Simulation summary

According to rev-vdW-DF2, CH3OH* → CH3O* + H* on Ru(0001) precovered with 2.9 CH2CHCH2/nm² (1.02 nm² cell) (remark: this method missed its lab check on clean surfaces' barriers; any barrier to entering the layer is left out) has a transition-state energy referenced to the vapor-phase reactant of -0.03 eV.